First-principles data

Al2Sn3SiO11 (P1) | rVV10 | harmonic mean of the directional hole effective masses 2.592 m_e | modulus of rigidity (Hill average) 18.62 GPa | polycrystalline Young's modulus (Hill) 48.06 GPa | highest Γ-point phonon frequency of the simulation cell 926.7 1/cm | polycrystalline Poisson's ratio ν (Hill average) 0.291
AgTaSe₃ (Cmcm) | HSEsol | density of states N(E) averaged over approximately E_F ± 0.2 eV 0.020 states/eV per atom
Cr3MnSn2 (P4mm) | HSE03 | C33 307.3 GPa | C44 83.16 GPa | polycrystalline Poisson's ratio ν (Hill average) 0.300 | polycrystalline longitudinal elastic wave velocity v_l 5.916 km/s | polycrystalline shear wave velocity 3.161 km/s | Debye temperature Θ_D from the average sound velocity 437.6 K
BaPdTe₂O₆ (C2/c) | MACE-MPA-0 (machine-learned potential) | compression modulus 44 GPa
AgAuAl2O4 (P-6m2) | TASK | harmonic mean of the directional hole effective masses 0.488 m_e
LaLuCu₂O₂Se₂ (P4mm) | r2SCAN+D4 (remark: without LO-TO splitting) | highest optical phonon frequency at Γ 498 1/cm
InGa₃P₄ (Amm2), on the lattice of InGa3As4 | BLYP | calculated energy band gap 0.3 eV
CdHg₂Zn₂Se₅ (I4̄m2) | HSE06 | calculated direct band gap 0.974 eV
NbCo₃Si₄ (R3) | PET-OMat-S (machine-learned potential) | modulus of rigidity (Hill average) 59.76 GPa | polycrystalline Young's modulus (Hill) 159.8 GPa | C11 244.0 GPa | C12 117.9 GPa | C13 122.4 GPa | C33 262.9 GPa
manganese aluminum boride MAB phase (Cmmm), +1% biaxial strain in the (001) plane | PBEsol (remark: without LO-TO splitting) | highest optical phonon frequency at Γ 899 1/cm
In₂Ga₂Se₃Te (Cm) | optB86b-vdW | harmonic mean of the directional hole effective masses 0.158 m_e
Sr2CuInO3Te (P4/nmm) | r2SCAN+D3(BJ) | calculated energy band gap 0.5 eV